Simulation summary

With PBEsol, we obtain for diffusion of chromium along a Σ7 (321)[-111] symmetrical tilt grain boundary in face-centered cubic gold (remark: the same calculation in r2SCAN missed its lab check) a segregation energy relative to the most stable site in bulk Au (negative = favourable) of -0.01 eV.
With r2SCAN + a Boltzmann size-effect model, we obtain for hexagonal SrAu5 (space group P6/mmm) ((10-11) surface orientation, [-12-10] transport direction, no grain boundaries, purely diffuse surface scattering) (remark: not checked against measurements; its bulk resistivity comes from a calculation that missed its lab check) a square-wire resistivity at 295 K and 5 nm linewidth of 55.0 μΩ cm, a square-wire resistivity at 295 K and 10 nm linewidth of 39.5 μΩ cm and a square-wire resistivity at 295 K and 20 nm linewidth of 31.3 μΩ cm.
With PBE0-D3(BJ)//ωB97X-D3(BJ), we obtain for gaseous Ir(OMe)2 (name: dimethoxoiridium) (remark: a ground state's spin is unsure) an electronic spin-state splitting E_quartet − E_doublet of 0.18 eV.
With PBEsol, we obtain for a random distribution of Al on the Ni sublattice of orthorhombic Ni5Al3 (space group Cmmm) (Ni-site fraction 10%, overall site fraction 6.2/100) a typical nearest-neighbour Al–Al separation of 2.64 Å, a typical dNN(Al→Ni) of 2.40 Å and a typical nearest-neighbour Ni–Ni separation of 2.51 Å.
With CCSD(T)//ωB97X-D3(BJ), we obtain for the ionizing collision of an electron with a free IrOCl2 molecule producing IrCl2 + O⁺ + 2e (remark: not checked against measurements; a large triples correction) a thermodynamic threshold energy at 0 K of 17.80 eV.
Calculations on a gold dopant on a silicon site (Au_Si) in zinc-blende GeSi (ordered model, q = -1) with r²SCAN (remark: rough, as its electronic state depends on the k-points) yield an Au displacement from the ideal lattice site of 0.03 Å.
With B2GP-PLYP-D3(BJ)//ωB97X-D3(BJ), we obtain for gaseous Al(NMe2) (name: (dimethylamido)aluminium) an ionization energy without geometry relaxation of 8.13 eV.
With r2SCAN+rVV10, we obtain for dicarbonyl(cyclopentadienyl)(ethyl)ruthenium adsorbed on TiN(111), with a full layer of O in the places of the next N, and H on one O in three (0.93 nm² cell) a change in the surface-normal dipole moment per cell on adsorption, positive if its positive end is on the vacuum side of 0.25 e Å, an adsorption-induced work function change of -0.49 eV, an adsorption-energy ZPE correction of 0.04 eV and an entropy change upon adsorption within the harmonic approximation, T = 250 °C, p = 1 bar of -197 J/(mol K).
With rev-vdW-DF2, we obtain for N2O* on Pt(111) (remark: this method missed its lab check) an energy of adsorption (negative = exothermic) of -0.20 eV and a reaction energy to form it from the gases NH3, H2O and H2 of 4.19 eV.
With harmonic transition-state theory on RPBE//rev-vdW-DF2, we obtain for the reaction Ta(CH3)3Cl2* + AlCl2* → Ta(CH3)3Cl* + AlCl3* on the Al-terminated Al3Ta(110) surface (remark: the barrier may be too low, as DFT didn't follow the whole path; no saddle, as the path falls straight to the products) a log10 of the site-normalized backward rate constant in s⁻¹ at unit coverages, 300 °C of -4.4.
Calculations on the gas-phase protolysis Pt(MeCp)(CH3)3 + CH3OH → Pt(CH3O)(MeCp)(CH3)2 + CH4 with ωB97M-V//ωB97X-D3(BJ) (remark: this method missed its lab check on transition metals' reaction enthalpies) yield a reaction enthalpy ΔHr (298 K) of 23.5 kJ/mol, a reaction Gibbs energy ΔrG at 100 °C and 1 bar of 39.4 kJ/mol, a reaction Gibbs energy ΔrG at 200 °C and 1 bar of 43.3 kJ/mol, a reaction Gibbs energy ΔrG at 300 °C and 1 bar of 47.0 kJ/mol and a reaction Gibbs energy ΔrG at 400 °C and 1 bar of 50.7 kJ/mol.
Calculations on the gas-phase dissociative ionization e⁻ + SiMe2(nPr) → SiMe2 + nPr⁺ (rearranged) + 2 e⁻ with B2GP-PLYP-D3(BJ)//ωB97X-D3(BJ) (remark: not checked against measurements) yield a thermodynamic threshold energy at 0 K of 9.72 eV.